{"formula": "tetragonal Ti2CO", "sg": "P4/mmm", "xc": "DFT-PBEsol", "V/N [A^3/atom]": 9.6}
{"formula": "Cu2GeS2Te", "sg": "Imm2", "case": "+1% uniaxial strain along [010]", "xc": "DFT-r2SCAN", "lattice parameter along the a axis [Å]": 3.937, "b [Å]": 11.58, "c-axis lattice parameter [Å]": 5.516, "ρ [g/cm³]": 5.169, "mean NN distance [Å]": 2.328, "shortest Te–neighbor distance in the first coordination shell [Å]": 2.614}
{"formula": "tetragonal Ru-Sn compound RuSn2", "sg": "I4/mcm", "case": "+2% biaxial strain parallel to (110)", "xc": "HISS", "calculated VBM–CBM gap [eV]": 0.00}
{"formula": "NbMo2Se2Te4", "sg": "P3m1", "case": "-1.5% biaxial strain in the (0001) plane", "xc": "DFT-HSE06", "average DOS within approximately ±0.2 eV of the Fermi level [states/eV per atom]": 0.404}
{"formula": "hexagonal molybdenum nitride MoN2", "sg": "P63/mmc", "case": "[1-100] axis strained uniaxially by +1.6%", "xc": "DFT-HSE06", "calculated VBM–CBM gap [eV]": 1.51}
{"formula": "Ta2Mo3C2N3", "sg": "P-6m2", "xc": "DFT-PBEsol", "V/N [A^3/atom]": 10.4}
{"formula": "rhombohedral Sn2PAs", "sg": "R3m", "xc": "DFT-r2SCAN", "harmonic average of the effective mass of holes over crystal directions [m0]": 0.534}
{"formula": "Cs3RbTe2", "sg": "P-4m2", "xc": "PBEsol+D3(BJ)", "V/N [A^3/atom]": 51.8}
{"formula": "rhombohedral Ba-Au compound BaAu3", "sg": "R-3m", "xc": "r²SCAN+SOC", "remark": "doubtful", "average band velocity magnitude at EF [10⁵ m/s]": 7.362}
{"formula": "cubic W-Mo compound WMo", "sg": "Fd-3m", "xc": "PET-OMAD-S (machine-learned potential)", "formation energy from the elements [eV atom⁻¹]": 0.00}
{"formula": "tetragonal Zn-Tl compound ZnTl2", "sg": "I4/mcm", "case": "in the ZnIn2 lattice", "xc": "DFT-HSE06", "remark": "without LO-TO splitting", "highest optical phonon frequency at Γ [cm^-1]": 158}
{"formula": "trigonal calcium tin sulfide Ca2SnS3", "sg": "P-3m1", "xc": "PET-MAD-S 1.6 (machine-learned potential)", "wavenumber of the lowest-lying optical phonon at the Brillouin zone centre (negative if imaginary) [cm^-1]": 44.23}